First-principles data

* YMnAl in P4/nmm, tetragonal, constrained to the YMnSi lattice: GGA-PBEsol (remark: without LO-TO splitting) highest optical phonon frequency at Γ 372 cm⁻¹
* IrCuAl<sub>3</sub> in P3m1, trigonal: GGA-PBE DOS within ~0.2 eV of E<sub>F</sub> 0.203 states/eV per atom
* LaAuSb<sub>2</sub> in P4/nmm, tetragonal: r²SCAN DOS within ~0.2 eV of E<sub>F</sub> 0.280 states/eV per atom
* fluorite-type LuH2 in Fm-3m: GGA-PBEsol DOS within ~0.2 eV of E<sub>F</sub> 0.191 states/eV per atom, Fermi velocity averaged over the Fermi surface 7.243 10⁵ m/s
* WRu<sub>2</sub>Al in Fm-3m, cubic: GGA-PBEsol DOS within ~0.2 eV of E<sub>F</sub> 0.975 states/eV per atom, Fermi velocity averaged over the Fermi surface 2.566 10⁵ m/s, isotropic shear modulus μ (Hill approximation) 57.70 GPa, aggregate Young's modulus Y (VRH) 162.0 GPa, C<sub>11</sub> 300.3 GPa, C<sub>12</sub> 269.4 GPa
* ScBAlN<sub>3</sub> in P3m1, trigonal: GGA-PBEsol (remark: without LO-TO splitting) highest optical phonon frequency at Γ 813 cm⁻¹
* GaBP<sub>2</sub> in P-6m2, hexagonal: LDA (remark: doubtful: the gap is so narrow that the bands may be crossed or inverted) calculated band gap 0.03 eV
* ordered Cd<sub>0.25</sub>Zn<sub>0.75</sub>Te in P-43m, cubic: GGA-PBEsol calculated minimum vertical band gap 1.005 eV
* CdZnW<sub>2</sub>O<sub>8</sub> in P2, monoclinic: GGA-PBE average electron effective mass 1.72 m_e
* AlN in F-43m, cubic: GGA-PBEsol calculated band gap 3.18 eV; vs experiment: band gap = 5.34 eV (zinc blende, indirect)
* Si<sub>2</sub>SnGeO<sub>8</sub> in Cmm2, orthorhombic: MACE-MPA-0 (machine-learned potential) atomic volume 9.5 A^3/atom
* HgZnSeTe in P3m1, trigonal, under biaxial strain of -1.5% in the (11-20) plane: GGA-PBEsol a-axis length 4.278 angstrom, length of lattice vector c 6.954 angstrom, theoretical density 7.014 g/cm3, nearest-neighbor distance averaged over all atoms 2.530 angstrom, shortest Zn–X distance (X in the first shell) 2.428 angstrom, distance from Zn to its farthest first-shell neighbor 2.628 angstrom